DFT results

crystal & case & theory & bilayer E_bind per unit area [J m-2] \\
\hline
InTe & sheet, two layers, turned 180°, Te over Te & PET-MAD-S 1.6+D3(BJ) (machine-learned potential) & 0.164 \\